Q: What does RPBE give for an isolated Si adatom on Co(0001)?
A: The shortest interatomic distance to Co at the top of the lowest hopping barrier is 2.21 Å, the zTS − z_top(clean) for the lowest-barrier hop is 1.74 Å, the Bader charge at the transition state of the lowest-barrier hop is 0.27 e and the adatom spin moment magnitude (Hirshfeld) at the lowest-barrier hopping saddle point is 0.13 Bohr magnetons.